Simulation summary

Crystal  Space group  Case  Theory  Remark  Highest phonon wavenumber at q = 0 (without LO–TO splitting) [1/cm]
ZrTiTe4  P2/m  +2.4% biaxial strain in the (100) plane, other dimensions held  LDA  without LO-TO splitting  241